[HSE06-D3(BJ)//r2SCAN+rVV10] Si(001)-(2×1) with SB steps lacking rebonded edge atoms and H passivation away from the reaction site, reaction Si2H6(g) → SiH3* + SiH3* (dissociative adsorption) at two neighbouring atoms of a step's edge (bare Si and bare Si), 4.73 nm² simulation cell (remark: not checked against measurements): adsorption energy of the reactant before it reacts (negative values mean binding) = -0.61 eV, reaction energy relative to the separated reactants = -2.71 eV
[RPBE//r2SCAN+rVV10] α-cristobalite SiO2(101) with 4.9 single silanols per nm², etch step (*CH2)(*O)2SiF + HF(g) → (*CH2)(*O)SiF2 + *OH (HF breaking the Si-O back bond; CH2 in place of one of the site's O neighbours), 1.63 nm² cell (remark: not checked against measurements): ΔE_ads prior to reaction (< 0 when bound) = -0.42 eV, reaction energy from separated reactants to product = 0.45 eV, reaction energy at the most favourable site found (product relative to separated reactants) = -0.04 eV